Simulation summary

rev-vdW-DF2//r2SCAN+rVV10 gives the reaction BuSH → SH* + C4H9* (BuSH = butanethiol) on bare Cu(110) slab (1.08 nm² supercell) (remark: not checked against measurements) a reaction energy (from the separated reactants to the adsorbed products) of -1.59 eV.
RPBE//r2SCAN+rVV10 gives the reaction MoCl5 → MoCl4* + Cl* (dissociative adsorption) on unpassivated Mo(110) surface (1.12 nm² surface cell) (remark: not checked against measurements) a reaction energy (from the separated reactants to the product, at the best site found) of -5.35 eV.
ωB97M-V//r2SCAN+rVV10 gives the etch step *OH + *OH → *O + H2O(g) (H2O forming from OH and a neighbouring OH; once the site has reacted with 2 HF) on pristine anatase TiO$_2$(101) (1.16 nm² surface cell) (remark: not checked against measurements; other bonds change too; the initial surface may have a lower form) a reaction energy (to the separated products, at the best site found) of 1.01 eV.
HSE06-D3(BJ)//r2SCAN+rVV10 gives the reaction O-H* + Hf(MeCp)2Me2 → O-Hf(MeCp)Me2* + MeCpH (Hf(MeCp)2Me2 = dimethylbis(methylcyclopentadienyl)hafnium) on hydroxylated monoclinic ZrO2(-111), with 4.5 bridging OH per nm² (1.33 nm² cell) (remark: not checked against measurements) a reaction energy (from the separated reactants to the adsorbed products) of -1.78 eV, a reaction energy (from the separated reactants to the separated products) of -0.89 eV, a reaction energy (from the separated reactants to the separated products, with the surface annealed) of -1.44 eV and a desorption energy of the gaseous product of 0.88 eV.
r2SCAN+rVV10//rev-vdW-DF2 gives CH$_3$CH$_2$CH$_3$* → CH$_3$CH$_2$CH$_2$* + H* on Ir(111) (remark: not checked against measurements) a reaction energy (each species adsorbed separately) of -0.20 eV.
RPBE//r2SCAN+rVV10 gives the reaction MeSH → SMe* + H* (by S-H scission; MeSH = methanethiol) on bare Ru(0001) slab (1.01 nm² supercell) (remark: not checked against measurements) a reaction energy (from the separated reactants to the adsorbed products) of -1.99 eV.
ωB97M-V//r2SCAN+rVV10 predicts that the reaction N-H* + Hf(OiPr)4 → N-Hf(OiPr)3* + iPrOH (Hf(OiPr)4 = tetraisopropoxohafnium) on β-Si$_3$N$_4$(0001) with 6.0 OH/nm² and 6.0 NH/nm² (1.50 nm² supercell) (remark: not checked against measurements; the slab has a lower form) has a reaction energy (from the separated reactants to the adsorbed products) of -1.20 eV, a reaction energy (from the separated reactants to the separated products) of -0.63 eV, a reaction energy (from the separated reactants to the separated products, with the surface annealed) of -0.73 eV and a desorption energy of the gaseous product of 0.57 eV.
r2SCAN+rVV10//rev-vdW-DF2 predicts that the reaction AlH(N(CH3)2)2* → Al(N(CH3)2)2* + H* on Al/Co-terminated CoAl(110) (remark: this method puts whole depositions too far uphill; the slab's lower magnetic state isn't used) has a reaction energy (each species adsorbed separately) of 0.11 eV.
RPBE//rev-vdW-DF2 gives Ir(CH$_2$CHCH$_2$)(CO)$_2$* → Ir(CO)$_2$* + CH$_2$CHCH$_2$* on Al/Ir-terminated IrAl(110) (remark: this method puts whole depositions too far uphill) a reaction energy (each species adsorbed separately) of -0.11 eV.
optB88-vdW//rev-vdW-DF2 predicts that WI$_3$(a) → WI$_2$(a) + I(a) on the Si-terminated (112) face of the tetragonal polymorph of WSi$_2$ (remark: this method puts whole depositions too far uphill) has a reaction energy (each species adsorbed separately) of -0.19 eV.
rev-vdW-DF2 gives Al(Me-amd)I* → Al(Me-amd)* + I* on the Al/Ni-terminated NiAl(110) surface (Me-amd: N,N'-dimethylacetamidinate) (remark: this method puts whole depositions too far uphill) a reaction energy (each species adsorbed separately) of 0.01 eV.
r2SCAN+rVV10 gives the reaction B-O + HF → B-F + H-O of one molecule with one B-O bond in borophosphosilicate glass with three B and two P to 14 Si (modelled as Si28B6P4O75) (at one 1.36 Å bond picked as typical, with the attacked B bonded to 3 O, and the leaving O to 1 B and 1 Si at an angle of 127° to the bond) (remark: this method missed its lab check on reaction energies; the glass is a bond-switching model; the attacked bond doesn't fully break) a reaction energy (from the free gas and the empty glass, negative if favourable) of -0.34 eV.
HSE06-D3(BJ)//r2SCAN+rVV10 predicts that the reaction O-H* + WF6 → O-WF5* + HF (first ligand exchange) on a-InGaZnO$_4$ surface, OH coverage 6.9 nm⁻² (1.16 nm² surface cell) (remark: not checked against measurements; one patch of a glass that a learned potential made) has a reaction energy (from the separated reactants to the separated products, at the best site found) of -1.14 eV.
r2SCAN+rVV10//rev-vdW-DF2 gives the reaction CH2CHCHCHO* → CH2CHCHCO* + H* on Rh(111) (remark: not checked against measurements; the slab's lower magnetic state isn't used) a reaction energy (each species adsorbed separately) of -0.36 eV.
r2SCAN+rVV10//rev-vdW-DF2 predicts that CH$_3$C(CH)OH_ads → CH$_3$C(CH)O_ads + H_ads on aluminum-terminated RuAl(100) (remark: not checked against measurements) has a reaction energy (each species adsorbed separately) of -0.71 eV.
rev-vdW-DF2 gives the reaction Ni(Me-amd)2* → Ni(CH3NC(CH2)NCH3)(Me-amd)* + H* on Si-terminated NiSi2(111) (Me-amd: N,N'-dimethylacetamidinate) (remark: this method puts whole depositions too far uphill) a reaction energy (each species adsorbed separately) of 0.14 eV.
r2SCAN+rVV10//rev-vdW-DF2 gives the dissociation of CH$_3$OH* into CH$_3$O* and H* on Si-terminated hexagonal MoSi$_2$(10-11) (remark: not checked against measurements) a reaction energy (each species adsorbed separately) of -1.35 eV.
optB88-vdW//rev-vdW-DF2 gives CH$_2$NH dissociation into CH$_2$ and NH on the Al-terminated (110) surface of γ-TiAl (remark: not checked against measurements) a reaction energy (each species adsorbed separately) of -1.40 eV.
r2SCAN+rVV10 predicts that the reaction [C2H3O2]* + Hf(NMe2)4 → NMe2* + [C2H3O2]Hf(NMe2)3* (Hf(NMe2)4 = tetrakis(dimethylamido)hafnium) at a full inhibitor layer of acetic acid (bound by AcOH + OH* → C2H3O2* + H2O; 3.8 per nm²) on disordered RuO$_2$ on Ru(0001) with an OH density of 3.8 nm⁻² (ruthenium native-oxide model) (1.57 nm² supercell) (remark: not checked against measurements; one patch of a glass that a learned potential made; other bonds change too) has a reaction energy (from the separated reactants to the adsorbed products) of -1.67 eV.
RPBE//rev-vdW-DF2 predicts that the reaction HMe-amd* → Me-amd* + H* on Ru/Si-terminated CsCl-type RuSi(110) (HMe-amd: N,N'-dimethylacetamidine, Me-amd: N,N'-dimethylacetamidinate) (remark: not checked against measurements) has a reaction energy (each species adsorbed separately) of -0.03 eV.
ωB97M-V//r2SCAN+rVV10 with a CCSD(T) cluster correction predicts that the reaction Cl* + H* → HCl(g) (recombinative desorption) with one atom from each of two neighbouring top atoms that aren't dimerised (SiH-Cl and SiH-H) on Si(001)-2×1:H (otherwise fully H-covered) at −3.0% in-plane strain (2.22 nm² surface cell) (remark: not checked against measurements) has a reaction energy (to the separated products) of 0.85 eV, a reaction energy (to the adsorbed products, before desorption) of 0.71 eV and a desorption energy of the gaseous product of 0.14 eV.
r2SCAN+rVV10 predicts that the reaction Ru(C6H6)(chd·H)* + H2 → RuH(C6H6)(chd·H)* + H* (with that H on an atom that held the fragment) on methylated amorphous SiO2 (a model of SiOCH), with 2.8 Si-CH3 and 1.4 OH per nm², carrying the product of O-H* + Ru(C6H6)(chd) → O-Ru(C6H6)(chd·H)* (1.45 nm² supercell) (remark: not checked against measurements; a product has no bond to the surface, and might desorb; one patch of a glass that a learned potential made; other bonds change too; the slab may have a lower form) has a reaction energy (from the separated reactants to the adsorbed products) of -0.41 eV.
r2SCAN+rVV10//rev-vdW-DF2 predicts that the elementary step SiBrI$_3$* + * → SiBrI$_2$* + I* on C54-TiSi$_2$(111) with Si termination (remark: not checked against measurements) has a reaction energy (each species adsorbed separately) of -1.20 eV.
rev-vdW-DF2//r2SCAN+rVV10 predicts that the reaction O-H* + Ru(EtCp)2 → O-Ru(EtCp)* + EtCpH (Ru(EtCp)2 = bis(ethylcyclopentadienyl)ruthenium) at a full inhibitor layer of acetylacetone (enol) (bound by Hacac + OH* → C5H7O2* + H2O; 3.3 per nm²), less one molecule per cell, on amorphous HfO$_2$ with 6.7×10¹⁴ OH/cm² (1.19 nm² supercell) (remark: not checked against measurements; one patch of a glass that a learned potential made) has a reaction energy (from the separated reactants to the adsorbed products) of 1.89 eV.